Computed values

A Ti atom (in Cl3Ti; bonded to 3 Cl, and to N and Ti of the surface) of the adsorbed product of the step TiCl4 → TiCl3* + Cl* on bare TiN(100) (coverage 0.86 per nm²) was studied in r²SCAN+rVV10 (remark: not fully relaxed in its magnetic state; the product may have lower forms), where its minimum bond distance r_min(Ti–Cl) equals 2.29 Å, its longest Ti–Cl bond length equals 2.31 Å, its Ti–N bond length to the surface equals 1.96 Å, its adsorbate–surface Ti–Ti bond length equals 2.72 Å and its height h above the top non-H atom of the adsorbate-free slab equals 2.0 Å.